Computed values

According to PET-OMat-S (machine-learned potential), a neutral Si-on-Se antisite (site 2 of 2) in Y4SiSe3 in I4/mmm (32-atom cell, from the pure elements) has an energy of formation of 1.8 eV. At the OFR2 level, a neutral yttrium vacancy (next to 1 Cu and 6 Pd) in Y4Pd3Cu in Pmm2 (32 atoms per supercell, pure elements as reference) (remark: doubtful: it includes the strain energy of another functional's geometry) shows an energy of formation of 3.3 eV. At the r²SCAN level, a neutral Ir vacancy in Fe3Ir in R-3m (32-atom cell, Fe-rich) shows an energy of formation of 2.0 eV. According to HSE, a neutral niobium-on-nickel antisite in NbNi2Si2 in I4/mmm (25 atoms per supercell, pure elements as reference) (remark: doubtful: it includes the strain energy of another functional's geometry) has an energy of formation of 2.5 eV. According to OFR2, a neutral nitrogen vacancy in TaVN in P3m1 (27 atoms per supercell, pure elements as reference) (remark: doubtful: it includes the strain energy of another functional's geometry) has an energy of formation of 3.2 eV. According to HSE, a neutral Se vacancy (site 1 of 2) in Cd2Hg3S3Se2 in Imm2 (30-atom cell, from the pure elements) (remark: doubtful: it includes the strain energy of another functional's geometry) has an energy of formation of 2.1 eV. According to PBEsol+D3(BJ), a neutral hydrogen vacancy in hexagonal LaH3O3 (28 atoms per supercell, pure elements as reference) (remark: doubtful: it includes the strain energy of another functional's geometry) has an energy of formation of 3.1 eV. At the HSE level, a neutral gallium-on-indium antisite (site 5 of 5) in In5GaNAs5 in P1 (24 atoms per supercell, pure elements as reference) shows an energy of formation of -0.4 eV. At the MACE-MPA-0 (machine-learned potential) level, a neutral cobalt vacancy in UCo2Si2 in Fmmm (30 atoms per supercell, pure elements as reference) shows an energy of formation of 1.5 eV. At the r²SCAN+SOC level, a neutral sulfur vacancy (site 3 of 7) in Cd7HgS7Se in R3m (48 atoms per supercell, pure elements as reference) (remark: doubtful: it includes the strain energy of another functional's geometry) shows an energy of formation of 3.0 eV. At the GAM level, a neutral gallium-on-aluminum antisite (site 3 of 4) in GaAl7N8 in Fmm2 (64 atoms per supercell, pure elements as reference) (remark: doubtful: it includes the strain energy of another functional's geometry) shows an energy of formation of 1.3 eV. At the WC level, a neutral Te-on-Ge antisite (site 5 of 6) in Ge6STe5 in P1 (24-atom cell, from the pure elements) (remark: doubtful: it includes the strain energy of another functional's geometry) shows an energy of formation of 1.0 eV.